{"formula": "gaseous AuF2", "case": "name: gold difluoride", "xc": "ωB97M-V//ωB97X-D3(BJ)", "Au 5d component of the MO hosting the attached electron after geometry relaxation of the anion [%]": 48, "Au 6s component of the MO hosting the attached electron after geometry relaxation of the anion [%]": 40, "F 2p component of the MO hosting the attached electron after geometry relaxation of the anion [%]": 10, "√⟨r²⟩ of the excess-electron orbital at the anion's equilibrium structure [Å]": 1.4}